AuCuSn2 [P-3m1], neutral Sn vacancy (next to 6 Au), 36-atom cell, from the pure elements / DFT (PBEsol) (remark: doubtful) / energy of formation 1.40 eV
Y<sub>6</sub>ScInN<sub>8</sub> [P2/m], neutral point defect Sc<sub>i</sub>, 32-atom cell, from the pure elements / hybrid DFT (HSE06) (remark: doubtful: it includes the strain energy of another functional's geometry) / energy of formation 5.36 eV
Ti<sub>2</sub>Cr<sub>2</sub>CN<sub>3</sub> [R-3m], neutral point defect C<sub>N</sub> (next to 6 Ti), 32-atom cell, from the pure elements / PET-OMat-S (machine-learned potential) / energy of formation 1.62 eV
Sr<sub>2</sub>PdNi<sub>3</sub>Sn<sub>4</sub> [P-4m2], neutral point defect Ni<sub>Sn</sub> (site 3 of 3), 30-atom cell, from the pure elements / GAM (remark: doubtful: it includes the strain energy of another functional's geometry) / energy of formation 1.15 eV
Zr<sub>2</sub>AgAl<sub>2</sub> [P4/mbm], neutral point defect Ag<sub>Zr</sub>, 40-atom cell, from the pure elements / hybrid DFT (HSE06) (remark: doubtful: it includes the strain energy of another functional's geometry) / energy of formation 1.84 eV
RbHgBiBr<sub>6</sub> [P312], neutral point defect Ar<sub>i</sub>, 27-atom cell, from the pure elements / SevenNet-0 (machine-learned potential) / energy of formation -0.14 eV
yttrium sesquiselenide (Y<sub>2</sub>Se<sub>3</sub>) [C2/m], neutral point defect v<sub>Se</sub> (site 2 of 2), 30-atom cell, Se-rich / DFT (r2SCAN) / energy of formation 4.71 eV
YCuF6 [R-3], neutral O interstitial, 32-atom cell, from the pure elements / r2SCAN+D3(BJ) / energy of formation 2.41 eV
NbRu<sub>3</sub>Ge<sub>2</sub> [P4/mmm], neutral point defect Ge<sub>Nb</sub>, 24-atom cell, from the pure elements / LAK (remark: doubtful: it includes the strain energy of another functional's geometry) / energy of formation -0.18 eV
Ge<sub>3</sub>Si<sub>7</sub>C<sub>2</sub> [P3m1], neutral point defect C<sub>i</sub>, 36-atom cell, from the pure elements / SevenNet-0 (machine-learned potential) (remark: doubtful: the cells may differ in a second way, such as a distortion that only some of them made, so their differences needn't come from the stated change) / energy of formation 1.16 eV
MgZn6Te7 [R3m], neutral Te-on-Zn antisite (site 6 of 6), 42-atom cell, from the pure elements / MACE-MPA-0 (machine-learned potential) / energy of formation 2.41 eV
La<sub>6</sub>PtZn<sub>5</sub> [C2/m], neutral point defect Pt<sub>Zn</sub> (next to 8 La), 36-atom cell, from the pure elements / AM05 (remark: doubtful: it includes the strain energy of another functional's geometry) / energy of formation -1.40 eV
La<sub>3</sub>GeSe<sub>2</sub> [Immm], neutral point defect Se<sub>i</sub>, 30-atom cell, from the pure elements / hybrid DFT (HSE06) (remark: doubtful: it includes the strain energy of another functional's geometry) / energy of formation 0.41 eV
BaMg<sub>2</sub>LaCo [P4/mmm], neutral point defect v<sub>Mg</sub>, 30-atom cell, from the pure elements / WC (remark: doubtful: it includes the strain energy of another functional's geometry) / energy of formation 1.70 eV
BeZnSe2 [P-4m2], neutral Be-on-Zn antisite, 32-atom cell, from the pure elements / r2SCAN+D3(BJ) / energy of formation -0.18 eV
In<sub>3</sub>Ga<sub>4</sub>AsSb<sub>6</sub> [P1], neutral point defect v<sub>In</sub> (site 3 of 3), 28-atom cell, from the pure elements / DFT (r2SCAN) / energy of formation 2.44 eV
YZn6Ga2 [P4/mmm], neutral Ga-on-Y antisite, 36-atom cell, from the pure elements / DFT (PBEsol) / energy of formation 3.17 eV
Cd<sub>3</sub>SnS<sub>4</sub> [P4/mmm], neutral point defect v<sub>Cd</sub> (site 2 of 2), 32-atom cell, from the pure elements / DFT (r2SCAN) (remark: doubtful) / energy of formation 1.43 eV
Fr<sub>4</sub>ZnP<sub>2</sub> [R-3m], neutral point defect v<sub>Zn</sub>, 28-atom cell, from the pure elements / DFT (PBEsol) / energy of formation 2.74 eV
Cd5Zn2S4Se3 [R3m], neutral Cd vacancy (site 5 of 5), 42-atom cell, from the pure elements / DFT (r2SCAN) / energy of formation 3.35 eV
Ti3W [Cmcm], neutral W vacancy, 32-atom cell, W-rich / BEEF-vdW (remark: doubtful: it includes the strain energy of another functional's geometry) / energy of formation 1.36 eV
Y<sub>4</sub>GeBiSe<sub>2</sub> [P2/m], neutral point defect Se<sub>i</sub>, 32-atom cell, from the pure elements / mBEEF (remark: doubtful: it includes the strain energy of another functional's geometry) / energy of formation 0.65 eV
Ca<sub>2</sub>Pt<sub>3</sub>AlGe<sub>4</sub> [P-4m2], neutral point defect v<sub>Pt</sub> (4-fold site), 30-atom cell, from the pure elements / DFT (LDA) (remark: doubtful: it includes the strain energy of another functional's geometry) / energy of formation 1.93 eV
TaRu<sub>2</sub>Rh [P4/mmm], neutral point defect Ta<sub>Ru</sub>, 32-atom cell, from the pure elements / hybrid DFT (HSE06) (remark: doubtful: it includes the strain energy of another functional's geometry) / energy of formation -0.50 eV
kotulskite (palladium monotelluride), neutral point defect v<sub>Pd</sub>, 32-atom cell, Te-rich / OFR2 (remark: doubtful: it includes the strain energy of another functional's geometry) / energy of formation -0.18 eV
Ba2GeTe2F2 [P-4m2], neutral Ba vacancy, 28-atom cell, from the pure elements / hybrid DFT (HSE06) (remark: doubtful: it includes the strain energy of another functional's geometry) / energy of formation 4.51 eV
MgCdZnO<sub>3</sub> [P-4m2], neutral point defect v<sub>O</sub> (next to 2 Cd and 2 Zn), 48-atom cell, from the pure elements / r2SCAN+D3(BJ) / energy of formation 3.16 eV
Ba2Pd6AlB [C2/m], neutral Ba vacancy, 30-atom cell, from the pure elements / DFT (PBEsol) / energy of formation 3.35 eV
TaNbMoAl<sub>9</sub> [Cm], neutral point defect v<sub>Al</sub> (next to 8 Al, 3 Mo and 1 Ta), 36-atom cell, from the pure elements / SevenNet-0 (machine-learned potential) / energy of formation 1.11 eV
Sr<sub>2</sub>YRh<sub>4</sub>Sb<sub>3</sub> [P-4m2], neutral point defect v<sub>Sr</sub>, 30-atom cell, from the pure elements / r2SCAN+SOC (remark: doubtful: it includes the strain energy of another functional's geometry) / energy of formation 3.13 eV
LaHf<sub>2</sub>Pd<sub>9</sub> [P4/mmm], neutral point defect Hf<sub>Pd</sub> (site 3 of 4), 24-atom cell, from the pure elements / hybrid DFT (HSE06) (remark: doubtful: it includes the strain energy of another functional's geometry) / energy of formation 3.10 eV
Na2NiVF7 [Imma], neutral V vacancy, 44-atom cell, from the pure elements / r2SCAN+rVV10 (remark: not the ground state) / energy of formation 9.07 eV